DFT results

[PBEsol] PbSnSSe [R3m], (11-20) surface, 4.3 Å film: valence band maximum below the vacuum level = 4.66 eV
[PBE] pyrite-type ZnSe2 [Pa-3], (110) surface, 9.0 Å film: valence band maximum below the vacuum level = 5.22 eV
[PBE] In2CO [R3m], (11-20) surface, 3.7 Å film: valence band maximum below the vacuum level = 5.03 eV
[HSE06] Na3In2CoO6(010) slab [#12], 9.4 Å film: valence band maximum below the vacuum level = 5.60 eV